Simulation summary

Q: What does DFT (r2SCAN) give for Y2Ag2Au (space group I4/mmm)?
A: The nearest-neighbour spacing d(Ag–Ag) is 2.91 Å, the nearest-neighbour Y–Ag distance is 3.08 Å and the nearest-neighbour Y–Au distance is 3.11 Å.

Q: What does r²SCAN+rVV10 give for La₅PSe₄ (space group #139)?
A: The nearest-neighbour La–P distance is 2.93 Å and the nearest-neighbour La–Se distance is 3.04 Å.